DFT results

When the oxygen self-interstitial in monoclinic hafnium dioxide (P21/c) (defect charge +1, electron spin 1/2, point symmetry ~C1) is calculated with HSE06 hybrid DFT, the total spin-up minus spin-down population of the Hf atoms is -0.03 electrons and the total spin-up minus spin-down population of the O atoms is 1.03 electrons.
When the Σ41 (540)[001] symmetric tilt grain boundary in bcc W is calculated with LAK + Landauer transport (remark: the same calculation in r2SCAN missed its lab check), the ASR (area-specific resistance) is 1.11 fΩ m², the R̄ is 44.0 % and the conductance per area from the Landauer formula is 0.3969 ×10¹⁵ S/m².
We ran transition-state theory on r²SCAN+rVV10 on the reaction HfCp2Cl2 → Hf(C5H5)2Cl* + Cl* (HfCp2Cl2 = dichlorobis(cyclopentadienyl)hafnium) at a full inhibitor layer of aniline (bound by aniline → C6H6N* + ½ H2; 5.4 per nm²), less one molecule per cell, on bare Cu(111) (1.48 nm² cell, gas at 10 Pa) (remark: not checked against measurements; a surface atom is drawn up, over an unknown barrier; from a constrained structure, not a true saddle; with estimated vibrations) and found that its log10 of the attempt frequency for reaction from the adsorbed state in s⁻¹ at 250 °C is 12.6 and its log10 of the first-order rate constant for reaction of the adsorbed species, in s⁻¹, at 250 °C is -13.9.
We ran r²SCAN+rVV10 on the reaction Si-H + NH3 → Si-NH2 + H2 of one molecule with one Si-H bond in amorphous hydrogenated silicon carbide (a-SiC:H) containing 42 at.% hydrogen (Si40C44H60 model) (one site selected for low TS energy, d(Si–H) = 1.5 Å, attacked Si with 1 H and 3 C neighbors, leaving H with 1 Si) (remark: the glass is a bond-switching model; other bonds change too; rough, as the saddle's unstable mode wasn't resolved) and found that its zero-point energy (ZPE) contribution to the transition state energy, referenced to the isolated molecule and the empty glass is 0.11 eV.
When a (110) slab of rhodium silicide (Pnma) (outer planes as cut: Si/Rh2/Si/Si at depths of 0.0/0.5/1.0/1.4 Å, axes: 5.6 × 3.1 × 6.4 Å) is calculated with r²SCAN+rVV10//rev-vdW-DF2 (remark: not checked against measurements), the surface energy per unit area is 2.4 J/m².
When Ga_Se defect in a free-standing 2H-MoSe2 monolayer is calculated with r²SCAN+rVV10 (remark: a lower bound, as the guest's own compounds aren't counted; not checked against measurements), the Mo-rich formation energy for charge state q = 0, with gallium supplied from solid Ga is 2.16 eV and the Se-rich formation energy for charge state q = 0, with gallium supplied from solid Ga is 3.19 eV.
We ran r2SCAN meta-GGA on an O atom (bonded to 2 In and 2 Zn at 2.08 to 2.13 Å) in amorphous In-Ga-Zn-O (In:Ga:Zn = 3:1:1) (non-defective cell, melt-quench realization 4) (remark: such values missed their lab check; a learned potential made the glass) and found that its ¹⁷O NMR quadrupolar coupling parameter C_Q is 4.26 MHz and its quadrupolar asymmetry is 0.05.
We ran PBEsol ΔSCF on r²SCAN+rVV10 geometries on a C atom (in C3H9OSi; bonded to 3 H and Si; one of 2 alike) of the adsorbed product of the step O-H* + SiMe3(OMe) → O-SiMe2(OMe)* + CH4 on SiO2 (amorphous, 4.1 surface OH per nm²) (adsorbed at an areal density of 0.69/nm²) (remark: not checked against measurements; one small patch, and a learned potential made the glass; the surface is metastable, as it has a lower form; the product may have lower forms) and found that its core-level C 1s binding-energy shift (relative to C bonded to 3 H and Si in gaseous SiMe3(OMe)) is 0.10 eV.
We ran r²SCAN on r²SCAN+rVV10 geometries on a C atom (bonded to 3 H and Si; one of 3 alike) of intact adsorbed SiMe3(NEt2) on clean (0001) surface of ruthenium (adsorbed at an areal density of 0.99/nm²) and found that its Bader charge on C in the ground state is -0.73 e and its range of initial-state C 1s core-level shifts among like atoms (max − min) is 0.16 eV.
When an O atom (bonded to 2 In, 1 Ga and 1 Zn; 3.98 Å from the defect) at an O vacancy (charge +2; the missing O was bonded to 3 In and 1 Ga; nearest metals Ga at 2.1 Å, In at 2.4 Å, In at 2.4 Å, In at 2.6 Å and In at 3.1 Å) in reduced-density amorphous InGaZnO4 (ρ = 5.53 g cm⁻³) is calculated with LAK on r²SCAN geometries (remark: such values missed their lab check; a learned potential made the glass), the ¹⁷O NMR quadrupolar coupling parameter C_Q is 2.39 MHz.
We ran HSE06 (partly with r²SCAN force constants) + T-matrix and Boltzmann transport on gallium replacing germanium in zincblende GeSi (ordered host, 1×10²⁰ defects per cm³ in charge state -1, excluding free-carrier scattering) (remark: the same calculation in r2SCAN missed its lab check on dopants that give free carriers; the real, disordered material conducts heat much less well) and found that its suppression of the phonon thermal conductivity at 300 K is 12 % and its defect contribution to the thermal resistivity at 300 K is 1.0 m K/kW.
We ran ωB97M-V//ωB97X-D3(BJ) on HfCl2(NH3)⁻(g) → HfCl2⁻(g) + NH3(g) (remark: not checked against measurements) and found that its ΔE_diss(0 K) is 0.08 eV.
When the reaction Mo(NMe2)4 → Mo(NMe2)3* + NMe2* (Mo(NMe2)4 = tetrakis(dimethylamido)molybdenum) at a full inhibitor layer of acetic acid (bound by AcOH → C2H3O* + O* + ½ H2; 3.9 per nm²) on bare Mo(110) (1.54 nm² cell) is calculated with rev-vdW-DF2//r²SCAN+rVV10 (remark: not checked against measurements; the inhibitors move aside, over an unknown barrier; the top may be a constrained point on the way into the layer), the TS energy relative to separated reactants is 0.68 eV and the ETS(inhibited) − ETS(uninhibited), each at its best site is 4.53 eV.
When the Σ39 (752)[-111] symmetric tilt grain boundary in fcc Ir is calculated with DFT (PBEsol) (remark: not checked against measurements), the work of separation is 4.71 J/m².
We ran HSE06 ΔSCF on an O atom (bonded to 1 Al at 1.83 Å and 2 Hf at 2.09 to 2.13 Å; 2.8 Å from the defect's centre; 1.7 Å into the amorphous HfO2 from the interface) at an O vacancy (charge 0; 3.1 Å into the amorphous HfO2 from the interface) in a stack of a-HfO2-coated a-Al2O3 (remark: atoms' shifts narrowly missed their lab check; one small model of the interface) and found that its O 1s BE shift (reference: mean peak position inside the amorphous HfO2, defect absent) is 0.56 eV.
We ran HISS + transition-state theory with r²SCAN prefactors on oxygen vacancy in amorphous In–Ga–Zn–O (In:Ga:Zn = 1:1:2) (162-atom supercell, sample 6) (remark: a learned potential made the glass; not checked against measurements) and found that its log10 of the defect diffusion coefficient in cm²/s for charge state +2 at 100 °C is -17.7, its log10 of the defect diffusion coefficient in cm²/s for charge state +2 at 200 °C is -14.1, its log10 of the defect diffusion coefficient in cm²/s for charge state +2 at 300 °C is -11.8 and its log10 of the defect diffusion coefficient in cm²/s for charge state +2 at 400 °C is -10.2.
We ran r²SCAN-D4//ωB97X-D3(BJ) on the gas-phase dissociative ionization e⁻ + nOctSH → CH2CH2CH2CH2CH2CH2SH + C2H5⁺ + 2 e⁻ (parent molecule: 1-octanethiol) (remark: not checked against measurements) and found that its thermochemical threshold Eth(0 K) is 11.61 eV.
We ran ωB97X-D3(BJ) on gaseous InEtCl⁻ (singlet, anion of: chloro(ethyl)indium) and found that its In–C interatomic distance (central atom to ligand) is 2.271 angstrom, its R_In–Cl is 2.575 angstrom and its C-In-Cl bond angle is 91 deg.
We ran r2SCAN meta-GGA on zinc-blende SiC (3C, F-43m) with 6.25% Sb substitution on the C sublattice (3.0×10²¹ dopants/cm³) (periodic charge-neutral doping, pristine r2SCAN lattice constants, SOC not included) (remark: not checked against measurements) and found that its ΔE_VBM (doped minus undoped, host cores aligned) is 0.620 eV, its remaining spectral weight at the top of the valence band is 55 %, its percentage contribution of antimony to the valence band maximum (VBM) is 30 %, its ΔE_CBM (doped minus undoped, host cores aligned) is -0.239 eV, its unfolded spectral weight of the conduction band minimum is 96 % and its antimony character of the conduction band edge is 8.0 %.
We ran DFT (PBEsol) on the band of the bend of OH bonded to two Zr (the lower in wavenumber of 2 such; 3 modes per cell) on hydroxylated (-111) face of monoclinic-phase ZrO2 with bridge-bonded OH at an areal density of 4.5 nm⁻² (A_cell = 1.3 nm²) (remark: not checked against measurements; rough, from few k-points) and found that its IR intensity per cell summed over both in-plane directions is 340 km/mol.
We ran binary-encounter-Bethe (BEB) theory on Hartree-Fock orbitals with an ωB97M-V threshold on gaseous TiCl2(NH2)2 (name: diamidodichlorotitanium) (remark: not checked against measurements; Hartree-Fock's electronic state may differ from DFT's) and found that its electron collisional ionisation rate coefficient in a Maxwellian plasma with kT_e = 2 eV is 2.6e-16 m³/s, its electron collisional ionisation rate coefficient in a Maxwellian plasma with kT_e = 3 eV is 2.4e-15 m³/s, its electron collisional ionisation rate coefficient in a Maxwellian plasma with kT_e = 5 eV is 1.7e-14 m³/s and its electron collisional ionisation rate coefficient in a Maxwellian plasma with kT_e = 10 eV is 9.6e-14 m³/s.
We ran ωB97X-D3(BJ) on the insertion ZrF4(g) + SiH2(g) → Zr(SiH2F)F3(g) and found that its Zr···F separation in the product after cleavage of this bond is 3.59 angstrom, its residual Zr···F Mayer bond order in the product after cleavage of that bond is 0.03, its new Zr–Si bond length in the product is 2.74 angstrom, its Mayer bond order of the product's new zirconium–silicon bond is 0.92, its new Si–F bond length in the product is 1.62 angstrom and its Mayer bond order of the product's new silicon–fluorine bond is 1.04.
When the gas-phase reaction ScF3 → ScF2 + F is calculated with PBE0-D3(BJ), the reactant Sc-F distance to the leaving group is 1.838 angstrom, the Wiberg-Mayer bond order to the leaving group (total) is 0.78, the compliance-based force constant of the bond that breaks is 362 N/m, the total Bader charge of the departing ligand in the reactant complex is -0.73 e and the electronic dissociation energy to unrelaxed fragments is 648 kJ mol⁻¹.
We ran HISS on a hydrogen interstitial in wurtzite gallium(III) nitride (total magnetic moment 1 μB for q = 0 and 0 μB for q = -1) (remark: one charge is never the lowest (negative U)) and found that its total mass-weighted distortion ΔQ (0/-1) is 2.21 amu^½ Å and its maximum atomic displacement between charge states 0 and -1 is 0.25 angstrom.
When an Al-N3 dangling bond near the polar Al0.25Ga0.75N/Si3N4 interfaces (0.7 Å into the Al0.25Ga0.75N from interface 1, the metal face, (0001), of Al0.25Ga0.75N against Si3N4, total charge 0, reaction: among the atoms of Al-H + HF, a step that breaks Al-H and N-H and forms H-H) is calculated with HSE06 hybrid DFT (remark: one path at one site in one model; not checked against measurements), the reaction energy is -0.17 eV.
We ran rev-vdW-DF2 on r²SCAN+rVV10 geometries on Al adatom on free-standing 1H-phase MoS2 monolayer with three missing S columns about a single ring (remark: not checked against measurements; leaving the opening costs more) and found that its penetration barrier through the sheet from the landing site is 1.20 eV.
When gaseous Si(CF3)4 is calculated with PBE0-D3(BJ), the Si-C bond distance, center to ligand is 1.935 angstrom, the intrinsic atomic orbital charge on the central Si is 0.87 e and the central-atom Si charge from Bader charge analysis is 2.73 e.
We ran DFT-LDA on rutile TiO2 with 2 Al for Ti and 1 O vacancy in 8 formula units (lowest arrangement found, (101) film at +2% biaxial strain, space group P1, the ideal rutile cell's axes, single domain at 0 K and fixed strain) (remark: the same calculation in r2SCAN+rVV10 missed its lab check; undoped rutile TiO2 comes out much too soft) and found that its mean static relative permittivity is 45.8, its static dielectric constant perpendicular to the film is 62.5, its zero-frequency relative permittivity along a is 28.5, its static εr along b is 29.4 and its εc(0) is 79.6.
We ran transition-state theory on ωB97M-V//r²SCAN+rVV10 on the reaction [C5H7O2]* + Hf(OiPr)4 → OiPr* + [C5H7O2]Hf(OiPr)3 (Hf(OiPr)4 = tetraisopropoxohafnium) at a full inhibitor layer of acetylacetone (enol) (bound by Hacac + NH2* → C5H7O2* + NH3; 3.4 per nm²) on amorphous Si3N4 film surface with NH2 and NH site densities of 4.3 and 4.3 nm⁻², respectively (A = 1.16 nm², P = 10 Pa) (remark: not checked against measurements; crowded by its periodic images; from a constrained structure, not a true saddle; its edge-sharing tetrahedra may be unusually reactive; one patch of a glass that a learned potential made; the final products' energy is unknown; the slab has a lower form; with estimated vibrations) and found that its log10 of the net rate per site in s⁻¹ at 150 °C, ignoring competing reactions is -53.7, its log10 of the net rate per site in s⁻¹ at 250 °C, ignoring competing reactions is -44.7 and its log10 of the net rate per site in s⁻¹ at 350 °C, ignoring competing reactions is -38.5.
When the reaction AlI2* + F* → Al vacancy + AlFI2(g) at a top Al atom (originally bonded to 2 O and 2 F) on amorphous Al2O3 with 7.2 F per nm² (1.11 nm² cell) is calculated with r²SCAN+rVV10 (remark: not checked against measurements; a state may be metastable; one patch of a glass that a learned potential made; the surface is metastable, as it has a lower form), the ΔE_des of the etch product is 3.06 eV.
We ran ωB97M-V/C-PCM//B3LYP-D4 with no outer waters and a literature proton hydration energy on the aqueous equilibrium [MoO(OH)(H2O)4]²⁺ ⇌ [MoO(OH)2(H2O)3]⁺ + H⁺ (remark: the same calculation in ωB97M-V/SMD missed its lab check) and found that its acid dissociation exponent at 25 °C is -14.9.
We ran DFT-LDA on Ga-substituted wurtzite Al0.67Sc0.33N (16.7% cation-site substitution) (stress-free, one Al24Sc16Ga8N48 SQS, homogeneous ferroelectric reversal along the path through the layered-hexagonal nonpolar reference) and found that its half of the polarisation reversal 2P_s along the c-axis is 112.6 μC cm⁻².